Computed values

Task: estimate the r2SCAN+rVV10 result for the ligand transfer F* + In(CH3)3 → CH3* + InF(CH3)2, which hands CH3 to a top Zr atom (originally bonded to 6 F) on (-111) surface of β-ZrF4 (1.80 nm² cell) (remark: a ligand has nearly transferred in the adsorbed state; the saddle may be that of another motion).
Answer: difference in zero-point energy between the transition state and the adsorbed state (TS minus adsorbed) -0.01 eV

Task: estimate the r2SCAN+rVV10 result for the reaction O-Fe(iPr-amd)* + NH3 → O-Fe(NH2)* + HiPr-amd (co-reactant's ligand exchange; following O-H* + Fe(iPr-amd)2 → O-Fe(iPr-amd)* + HiPr-amd; the grafted Fe is bonded to one O and one OH of the surface; iPr-amd = N,N'-diisopropylacetamidinato) on α-cristobalite SiO2(101) with 4.9 single silanols per nm² (1.63 nm² cell).
Answer: ZPE shift of the forward reaction barrier, from the adsorbed state -0.13 eV, zero-point energy correction to the transition-state energy relative to the separated reactants -0.04 eV, zero-point energy correction to the adsorption energy before reaction 0.10 eV and zero-point vibrational contribution to the energy of reaction, from isolated reactants to isolated products 0.06 eV

Task: estimate the r2SCAN+rVV10 result for the ligand transfer F* + BCl3 → Cl* + BFCl2, which hands Cl to a top Mg atom (originally bonded to 5 F; already with 1 Cl in place of as many F) on (110)-oriented MgF2 surface (1.58 nm² cell).
Answer: difference in zero-point energy between the transition state and the adsorbed state (TS minus adsorbed) 0.00 eV, zero-point energy correction to the transition-state energy, relative to the separated reactants 0.03 eV and zero-point correction to the adsorption energy before reaction 0.03 eV

Q: What does r2SCAN+rVV10 give for the reaction SiH2Cl2(g) → SiH2Cl* + Cl* (dissociative adsorption; SiH2Cl goes to the Ga adatom and Cl to the Ga rest atom) at an adatom and the nearest rest atom (bare Ga and bare Ga) on bare GaN(0001)-2×2 surface with Ga adatoms (1.05 nm² cell)?
A: The ZPE shift of the forward reaction barrier, from the adsorbed state is -0.03 eV, the zero-point energy correction to the transition-state energy relative to the separated reactants is -0.02 eV and the zero-point energy correction to the adsorption energy before reaction is 0.01 eV.

Q: What does r2SCAN+rVV10 give for the etch step (*N)3Si(NH2) + HF(g) + H2O(g) → (*N)2SiF(NH2) + *NH + H2O(g) (HF breaking the Si-N back bond, with H2O as the proton's relay) on a-Si3N4 surface at coverages of 4.3 nm⁻² for NH2 and 4.3 nm⁻² for NH (at the Si that starts bonded to N at 1.72, N at 1.75, N at 1.77 and N at 1.77 Å, whose 1.77 Å bond breaks, 1.16 nm² cell) (remark: a proton is already shared or passed in the adsorbed state; one patch of a glass that a learned potential made; one site of one small amorphous model; the surface is metastable, as it has a lower form)?
A: The zero-point energy term ΔZPE in the reaction barrier from the adsorbed state is 0.01 eV and the zero-point correction ΔE_ZPE to the adsorption energy of the co-adsorbed reactant pair is 0.20 eV.

Q: What does r2SCAN+rVV10 give for the reaction O-H* + WF6 → O-WF5* + HF (first ligand exchange) on hydroxylated monoclinic ZrO2(001), with 7.5 bridging OH per nm² (1.07 nm² cell)?
A: The vibrational zero-point contribution to the energy barrier from the adsorbed state is -0.11 eV, the zero-point energy correction to the transition-state energy relative to the separated reactants is -0.05 eV, the zero-point energy correction to the adsorption energy before reaction is 0.06 eV and the vibrational zero-point energy of the separated products relative to the separated reactants is -0.06 eV.

Task: estimate the r2SCAN+rVV10 result for the etch step COF2(g) → COF (on 1 Si) + F (on 1 Si) (COF2 breaking its C-F bond) on non-passivated silicon(111)-(2×2) bearing adatoms and rest atoms (1.54 nm² cell) (remark: other bonds change too; the path starts from an adduct; the saddle covers only a later part of the step).
Answer: vibrational zero-point correction to ΔE‡, relative to the first structure on the path -0.07 eV

Task: estimate the r2SCAN+rVV10 result for the etch step (*Ge)(*Si)(*SiF)GeF + HF(g) → (*Si)(*SiF)GeF2 + *GeH (HF breaking the Ge-Ge back bond) on F-terminated Si0.5Ge0.5(100)-(2×1) with one F per dimer atom (at the Ge that starts bonded to F at 1.75, Si at 2.40, Si at 2.47 and Ge at 2.43 Å, whose 2.43 Å bond breaks, 1.22 nm² cell) (remark: one random arrangement of the alloy).
Answer: zero-point energy term ΔZPE in the reaction barrier from the adsorbed state -0.14 eV, ZPE correction to the transition-state energy relative to the separated reactants -0.07 eV, ZPE correction to the reactant adsorption energy 0.07 eV and zero-point vibrational energy (ZPVE) contribution to the reaction energy from isolated reactants to product 0.01 eV

Q: What does r2SCAN+rVV10 give for the etch step (*N)(*O)2Si(NH2) + HF(g) + HF(g) → (*N)(*O)2SiF + HF(g) + NH3(g) (HF replacing NH2, with a second HF as the proton's relay) on amorphous Si2N2O terminated with 1.7 NH2, 3.4 OH and 3.4 NH groups per nm² (at the Si that starts bonded to O at 1.63, O at 1.64, N at 1.71 and N at 1.72 Å, whose 1.71 Å bond breaks, 1.18 nm² cell) (remark: one patch of a glass that a learned potential made; one site of one small amorphous model; the saddle covers only a later part of the step; the surface is metastable, as it has a lower form)?
A: The zero-point energy term ΔZPE in the reaction barrier from the adsorbed state is 0.10 eV and the ZPE correction to the transition-state energy relative to the separated reactants is 0.25 eV.

Q: What does r2SCAN+rVV10 give for the reaction CH3* + H* → CH4(g) (recombinative desorption) at two bonded surface atoms (In-CH3 and P-H) on otherwise clean A-face InP(111) in the 2×2 reconstruction (1.80 nm² cell)?
A: The ZPE correction to E_a is -0.10 eV and the ZPE correction to the reaction energy, with separated products as the final state is 0.04 eV.

Task: estimate the r2SCAN+rVV10 result for the reaction N-H* + SiH3(NiPr2) → N-SiH3* + HNiPr2 (first ligand exchange) on aminated monoclinic HfO2(001), with 3.8 bridging NH2 and 3.8 bridging OH per nm² (1.06 nm² cell).
Answer: vibrational zero-point contribution to the energy barrier from the adsorbed state -0.06 eV, zero-point energy correction to the transition-state energy relative to the separated reactants -0.05 eV, zero-point energy correction to the adsorption energy before reaction 0.01 eV and vibrational zero-point energy of the separated products relative to the separated reactants 0.03 eV

Q: What does r2SCAN+rVV10 give for the reaction AlMe3 → AlMe2* + Me* (dissociative adsorption) on bare Pd(111) surface (1.05 nm² cell) (remark: r2SCAN+rVV10's magnetism here may be an artefact)?
A: The ZPE shift of the forward reaction barrier, from the adsorbed state is -0.01 eV, the zero-point energy correction to the transition-state energy relative to the separated reactants is 0.04 eV, the zero-point energy correction to the adsorption energy before reaction is 0.04 eV and the zero-point correction to ΔE_rxn, from the separated reactants to the product is 0.05 eV.

Task: estimate the r2SCAN+rVV10 result for the reaction GeH4(g) → GeH3* + H* (dissociative adsorption; GeH3 goes to the C atom and H to the Si atom) at two bonded surface atoms (bare Si and bare C) on otherwise H-covered 4H-SiC(11-20) (1.07 nm² cell).
Answer: vibrational zero-point contribution to the energy barrier from the adsorbed state 0.01 eV, zero-point energy correction to the transition-state energy relative to the separated reactants 0.04 eV, zero-point energy correction to the adsorption energy before reaction 0.03 eV and zero-point-energy change from the separated reactants to the product 0.13 eV

Task: estimate the r2SCAN+rVV10 result for the reaction WCl5 → WCl4* + Cl* (dissociative adsorption) on bare Ag(111) surface (1.15 nm² cell).
Answer: ZPE shift of the forward reaction barrier, from the adsorbed state -0.01 eV, zero-point energy correction to the transition-state energy relative to the separated reactants -0.01 eV, zero-point energy correction to the adsorption energy before reaction 0.00 eV and zero-point correction to ΔE_rxn, from the separated reactants to the product -0.01 eV

Q: What does r2SCAN+rVV10 give for the ligand transfer Cl* + Sn(acac)2 → acac* + SnCl(acac), which hands acac to a top Cu atom (originally bonded to 3 Cl) on CuCl(110) (1.60 nm² cell) (remark: the saddle may be that of another motion; the whole slab distorted, so it may not be the real surface)?
A: The difference in zero-point energy between the transition state and the adsorbed state (TS minus adsorbed) is -0.02 eV and the zero-point energy correction to the transition-state energy, relative to the separated reactants is -0.01 eV.

Q: What does r2SCAN+rVV10 give for the ligand transfer F* + AlCl(CH3)2 → Cl* + AlF(CH3)2, which hands Cl to a top Y atom (originally bonded to 8 F) on (010)-oriented YF3 surface (1.66 nm² cell)?
A: The difference in zero-point energy between the transition state and the adsorbed state (TS minus adsorbed) is 0.00 eV, the zero-point energy correction to the transition-state energy, relative to the separated reactants is 0.05 eV, the zero-point correction to the adsorption energy before reaction is 0.06 eV and the difference in zero-point vibrational energy between the separated products and the separated reactants is 0.00 eV.

Task: estimate the r2SCAN+rVV10 result for the reaction Al(CH3)3(g) + NH2* → NH(Al(CH3)2)* + CH4(g) (exchange with a surface group; the two bonds swap partners) at a surface Al atom on otherwise clean (10-10)-oriented AlN surface (a neighbouring N bears H, 1.23 nm² cell).
Answer: ZPE shift of the forward reaction barrier, from the adsorbed state -0.14 eV, zero-point energy correction to the transition-state energy relative to the separated reactants 0.00 eV, zero-point energy correction to the adsorption energy before reaction 0.14 eV and zero-point vibrational contribution to the energy of reaction, from isolated reactants to isolated products 0.04 eV

Task: estimate the r2SCAN+rVV10 result for the reaction Se (adatom) + Si (top layer) → Se (top layer) + Si (adatom) (an adatom's exchange into the top layer) on clean Si0.5Ge0.5(001)-(2×1) surface, pseudomorphically strained to Si (−2.0% strain) (2.36 nm² cell) (remark: one random arrangement of the alloy).
Answer: ZPE correction to E_a -0.04 eV and ΔE_ZPE of the reaction -0.02 eV

Task: estimate the r2SCAN+rVV10 result for the etch step (*Ge)(*GeH)2GeCl + HF(g) → (*Ge)(*GeH)GeClF + *GeH2 (HF breaking the Ge-Ge chain bond) on Ge(110), with one H on each top Ge atom (1.36 nm² cell).
Answer: zero-point energy term ΔZPE in the reaction barrier from the adsorbed state -0.15 eV, ZPE correction to the transition-state energy relative to the separated reactants -0.10 eV, ZPE correction to the reactant adsorption energy 0.06 eV and zero-point vibrational energy (ZPVE) contribution to the reaction energy from isolated reactants to product 0.02 eV

Task: estimate the r2SCAN+rVV10 result for the ligand transfer F* + Zn(acac)2 → acac* + ZnF(acac), which hands acac to a top Zn atom (originally bonded to 4 F and 1 O) on fluorinated wurtzite ZnO(10-10), with 11.9 F per nm² (1.34 nm² cell) (remark: crowded by its periodic images; the saddle may be that of another motion; the surface is metastable, as it has a lower form).
Answer: difference in zero-point energy between the transition state and the adsorbed state (TS minus adsorbed) -0.01 eV and zero-point energy correction to the transition-state energy, relative to the separated reactants -0.01 eV

Task: estimate the r2SCAN+rVV10 result for the reaction N-H* + Sn(NMe2)4 → N-Sn(NMe2)3* + HNMe2 (first ligand exchange) on TiN(111) with a full monolayer of NH in the next-layer N positions (0.93 nm² cell) (remark: a structure isn't fully relaxed; the saddle covers only part of the step).
Answer: ZPE shift of the forward reaction barrier, from the adsorbed state -0.10 eV and zero-point energy correction to the transition-state energy relative to the separated reactants -0.09 eV

Q: What does r2SCAN+rVV10 give for the reaction WCl5 → WCl4* + Cl* (dissociative adsorption) on bare Cu(110) surface (1.08 nm² cell)?
A: The ZPE shift of the forward reaction barrier, from the adsorbed state is -0.01 eV, the zero-point energy correction to the transition-state energy relative to the separated reactants is 0.01 eV, the zero-point energy correction to the adsorption energy before reaction is 0.02 eV and the zero-point correction to ΔE_rxn, from the separated reactants to the product is 0.01 eV.

Task: estimate the r2SCAN+rVV10 result for the reaction TiCl4 → TiCl3* + Cl* (dissociative adsorption) on bare Re(0001) surface (1.05 nm² cell) (remark: other bonds change too; the saddle covers only a later part of the step).
Answer: ZPE shift of the forward reaction barrier, from the adsorbed state -0.01 eV and zero-point energy correction to the transition-state energy relative to the separated reactants 0.00 eV

Q: What does r2SCAN+rVV10 give for the ligand transfer F* + Si(CH3)3(OCH3) → OCH3* + SiF(CH3)3, which hands OCH3 to a top Al atom (originally bonded to 3 O and 3 F) on fluorinated α-Al2O3(0001), with 15.3 F per nm² (1.37 nm² cell)?
A: The difference in zero-point energy between the transition state and the adsorbed state (TS minus adsorbed) is -0.03 eV, the zero-point energy correction to the transition-state energy, relative to the separated reactants is -0.03 eV and the zero-point correction to the adsorption energy before reaction is 0 eV.

Task: estimate the r2SCAN+rVV10 result for the etch step (*As)2(*AsH)GaF → the surface without it + GaF(g) (GaF leaving; once the site has reacted with 1 HF) on clean GaAs(110) surface (1.35 nm² cell) (remark: a structure isn't fully relaxed; it's only for a move to another site; the saddle may be that of another motion).
Answer: zero-point contribution to the activation barrier -0.05 eV

Task: estimate the r2SCAN+rVV10 result for the reaction Si2Cl6 → SiCl3* + SiCl3* (dissociative adsorption; SiCl3 = trichlorosilyl) on clean MgO(100) (1.41 nm² cell).
Answer: zero point energy correction to the activation barrier from the path's start -0.02 eV, zero-point energy correction to the transition-state energy relative to the separated reactants 0.00 eV and zero-point correction to ΔE_rxn, from the separated reactants to the product 0.02 eV

Q: What does r2SCAN+rVV10 give for the etch step SOCl2(g) → Cl (on 1 Zn) + SOCl (on 1 S) (SOCl2 breaking its S-Cl bond) on sphalerite-type ZnS(110), clean surface (1.22 nm² cell) (remark: the saddle may be that of another motion)?
A: The difference in zero-point energy between the transition state and the adsorbed state (TS minus adsorbed) is -0.02 eV and the zero-point energy correction to the transition-state energy, relative to the separated reactants is 0.00 eV.

Task: estimate the r2SCAN+rVV10 result for the etch step (*Cl)2(*O)2(*OH)3YCl → the surface without it + YCl3(g) (YCl3 leaving; once the site has reacted with 3 HCl) on clean (111) face of Y2O3 in the bixbyite structure (1.94 nm² cell) (remark: it's only for a move to another site; the saddle may be that of another motion).
Answer: zero-point contribution to the activation barrier -0.02 eV

Q: What does r2SCAN+rVV10 give for the etch step (*As)(*AsH)(*F)InF2 → the surface without it + InF3(g) (InF3 leaving; once the site has reacted with 3 HF) on clean InAs(110) (1.57 nm² cell) (remark: it's only for a move to another site; the saddle may be that of another motion)?
A: The ZPVE correction to the reaction barrier is -0.01 eV.

Q: What does r2SCAN+rVV10 give for the reaction NH3(g) + CH3* → NH2* + CH4(g) (exchange with a surface group; the molecule's H atom bonds to the surface group's C atom, and the rest of the molecule stays on the surface) at a surface Ga atom on otherwise clean GaN(10-10), with one In atom in the nearest like top site that isn't bonded to the site (a neighbouring N bears H, 1.32 nm² cell) (remark: the saddle may be that of another motion)?
A: The ZPE shift of the forward reaction barrier, from the adsorbed state is -0.06 eV and the zero-point energy correction to the transition-state energy relative to the separated reactants is 0.07 eV.

Task: estimate the r2SCAN+rVV10 result for the reaction O-GaEt2* + N2O → O-GaEt(OEt)* + N2 (oxidant's insertion; following O-H* + GaEt3 → O-GaEt2* + C2H6; the grafted Ga is bonded to one O and one OH of the surface) on hydroxylated β-Ga2O3(010), with 5.8 terminal OH and 5.8 bridging OH per nm² (1.37 nm² cell).
Answer: ZPE shift of the forward reaction barrier, from the adsorbed state -0.11 eV, zero-point energy correction to the transition-state energy relative to the separated reactants -0.08 eV, zero-point energy correction to the adsorption energy before reaction 0.03 eV and zero-point vibrational contribution to the energy of reaction, from isolated reactants to isolated products -0.01 eV

Task: estimate the r2SCAN+rVV10 result for the reaction NH2(g) + H* → NH3(g) (abstraction by a radical) at a surface C atom on H-covered (110) surface of diamond (1.07 nm² cell).
Answer: ZPE shift of the forward reaction barrier, from the adsorbed state -0.08 eV, zero-point energy correction to the transition-state energy relative to the separated reactants -0.03 eV, zero-point energy correction to the adsorption energy before reaction 0.04 eV and zero-point vibrational contribution to the energy of reaction, from isolated reactants to isolated products 0.06 eV